Computed values

r2SCAN meta-GGA gives a Ga atom (bonded to 4 O; 3.61 Å from the defect) at interstitial H (charge -1; as H on metal; nearest metals Zn at 1.6 Å, Zn at 1.7 Å, Zn at 3.0 Å, Ga at 3.1 Å and Zn at 3.2 Å) in amorphous InGaZnO4 (remark: such values missed their lab check; a learned potential made the glass; usually not the lowest form at this charge) a ⁷¹Ga NMR quadrupolar coupling parameter C_Q of -15.3 MHz and an asymmetry η$_Q$ of the quadrupole coupling tensor of 0.30.
RPBE gives boron on Si sites in the tetragonal WSi$_2$(110) / Ti-terminated TiN(111) coincidence interface (one impurity atom per 0.71 nm², near-coincidence match of 4:9 surface cells, in-plane rotation 0.2°, misfit accommodated by straining TiN 1.2% and 0.4%) (remark: not checked against measurements; an idealized interface, with no sites tried inside the TiN) an energy of the solute at its most stable segregation site minus that on a substitutional site in bulk WSi$_2$ of -0.74 eV.
LAK on r2SCAN geometries gives a metal with a share of the trapped electrons at an O vacancy holding one H (charge -1; with two electrons trapped on metals) in amorphous phase of In-Ga-Zn-O with 4:1:1 cation stoichiometry (remark: such values missed their lab check, which had only other elements; a learned potential made the glass; most sites may ionize in a larger cell; some sites aren't minima in HSE06; some sites include a lasting rearrangement of the glass; most sites are probably less stable than at charge +1) a mean abs(C_Q) of ¹¹⁵In bonded to 5 O (3 sites) of 198 MHz.
r2SCAN+rVV10 predicts that w-Al$_{0.926}$Zn$_{0.037}$Hf$_{0.037}$N with a 180° domain wall on (10-10) (IDB* (zigzag) domain wall, one random supercell of 216 sites, no configurational averaging) (remark: not checked against measurements) has an areal energy density of the domain wall of 234 mJ/m² and a mean barrier for sideways motion of the flat domain wall by one step of 487 mJ/m².
PBEsol ΔSCF on HSE06 geometries gives a Si atom (bonded to 3 O at 1.60 to 1.64 Å and 1 Si at 2.42 Å; 1.3 Å from the defect's centre; 3.5 Å into the amorphous SiO2 from the interface) at an O vacancy (charge 0; 3.3 Å into the amorphous SiO2 from the interface) in a stack of o-Hf$_{0.5}$Zr$_{0.5}$O$_2$(100) on a-SiO$_2$ (remark: atoms' shifts narrowly missed their lab check; one small model of the interface; the alloy is an ordered stand-in; the frozen core made Si's shifts 12% too large in test molecules) a Si 2p BE shift vs. the same atom without the defect of -0.53 eV, a Si 2p core-level shift in the initial-state approximation, with respect to the same atom in the absence of the defect of -0.09 eV and a final-state contribution to the Si 2p core-level shift relative to the same atom without the defect of -0.44 eV.
HSE06 ΔSCF on r2SCAN+rVV10 geometries gives a Ti atom (bonded to 4 Cl, and to O of the surface) of intact adsorbed TiCl4 on hydroxylated monoclinic HfO2(-111), with 2.3 terminal OH and 2.3 bridging OH per nm² (coverage 0.76 per nm²) (remark: not checked against measurements; a bond of the surface opens; less sure, as electrons probably drifted into a level that the hole pulls down; less sure for a transition metal in a compound) an E$_B$(Ti 2p3/2) − E$_B$(Ti 2p3/2 of Ti bonded to 4 Cl in gas-phase TiCl$_4$) of -1.72 eV.
PBEsol ΔSCF on r2SCAN+rVV10 geometries gives a surface Al atom (bonded to 5 O, and to F of the adsorbate; 2.0 Å below the adsorbate-free surface's top heavy atom) beside intact adsorbed CH3F on Al$_2$O$_3$ (amorphous, 7.2 surface OH per nm²) (adsorbed at an areal density of 0.90/nm²) (remark: its lab check passed, but had no case like this; one small patch, and a learned potential made the glass; the surface is metastable, as it has a lower form; its calibration, in a metal, may not carry over) a binding energy E$_b$ of the aluminum 2p3/2 level with respect to the vacuum level of the surface without adsorbates (calibrated to one measured line) of 79.80 eV.
LAK + Landauer transport predicts that fcc Cu Σ5 (210)[001] symmetric tilt grain boundary with B segregant (interstitial solute, N/A = 7.0 nm⁻²) (remark: the same calculation in r2SCAN missed its lab check on pure metals' clean boundaries; may not be converged) has a change in specific resistance relative to the clean grain boundary of 0.292 fΩ m², a specific resistance (resistance × area) of 0.437 fΩ m², a R̄ of 33.5 % and a conductance per area from the Landauer formula of 0.7668 ×10¹⁵ S/m².